Simulation summary

CoGaAl (space group P4₂/mmc), +3% [001] uniaxial strain by DFT-PBEsol → density of states within about 0.2 eV of the Fermi level 0.536 states/eV per atom, energy relative to the unstrained cell 10.98 meV/atom, uniaxial stress, positive in tension 7.810 GPa